Computed values

When the gas-phase reaction Zr(MeCp)2Me(OMe) → Zr(MeCp)2HMe + HCHO is calculated with PBE0-D3(BJ) (remark: not checked against measurements; the saddle lies below the separated products), the one-step activation enthalpy at 298 K is 228.0 kJ/mol and the single-step entropy of activation, ΔS‡, at 298 K and 1 bar is -14 J/(mol K).
We ran ωB97M-V//PBE0-D3(BJ) on the gas-phase reaction PCl3 + NH3 → PCl2(NH2) + HCl (remark: not checked against measurements; the barrier from the reactants' complex may be much higher) and found that its enthalpy of activation, ΔH‡, at T = 298 K for a single step, with separated reactants as the zero of enthalpy is 37.4 kJ/mol, its single-step activation free energy from separated reactants at 298 K and 1 bar is 81 kJ/mol, its single-step activation free energy from separated reactants at 500 K and 1 bar is 111 kJ/mol and its single-step activation free energy from separated reactants at 700 K and 1 bar is 141 kJ/mol.